At the r²SCAN+rVV10 level, the reaction PH3(g) → PH2* + H* (dissociative adsorption) at the two atoms of one dimer (bare Si and bare Si) on clean Si(001)-2×1, with one Ge atom in the nearest like top site that isn't bonded to the site (2.36 nm² cell) shows a d_P-Si (new bond, final state) of 2.27 Å and a d_H-Si (new bond, final state) of 1.49 Å.